DFT results

formula, case, method, remark, single stable charge state over the full range of EF in the Si gap [e]
Si4O5N2/Si(001), "Si dangling bond (backed by three Si, a model of the Pb1 centre) with P in place of the Si near the interface, 1.1 Å on the silicon side of interface no. 2", HISS, one site in one model; shallow levels aren't counted, 0.00
an O vacancy near the interface of SiO2 on Si(001), "3.9 Å into the amorphous SiO2 from interface 2, at a site bonded to 2 Si", HISS, one site in one model; shallow levels aren't counted, 0.00
nitrogen dangling bond (two silicon neighbors) with added hydrogen close to the interface between Si3N4 and (001) silicon, "d_int = 0.4 Å (in a-Si3N4, from interface #1)", DFT-r2SCAN, one site in one model; shallow levels aren't counted; a lower structure may be missing, 0.00
Si dangling bond (backed by three Si) with added OH near the interface of HfO2 on Si(001), "0.6 Å deep in Si, interface 1, top HfO2/Si(001) interface", DFT-HSE06, one site in one model; shallow levels aren't counted; a lower structure may be missing, 0.00
near-interface V_O in a HfO2/SiO2/Si(001) heterostructure, "Si(001)/a-SiO2, lower interface (#4), 2.2 Å into the SiO2, bonded to 2 Si", HISS, one site in one model; shallow levels aren't counted, 0.00